{"compound": "isolated Cr adatom at the A-type step (square microfacet) of Au(111)", "method": "transition-state theory on RPBE with r2SCAN+rVV10's prefactor", "remark": "the same calculation in r2SCAN+rVV10 missed its lab check on barriers", "hop frequency per pathway along the bottom of the step at 25 °C [s⁻¹]": 160000, "hop frequency per pathway along the bottom of the step at 100 °C [s⁻¹]": 5.1e+06, "hop frequency per pathway along the bottom of the step at 250 °C [s⁻¹]": 2.6e+08, "hop frequency per pathway along the bottom of the step at 400 °C [s⁻¹]": 2.3e+09}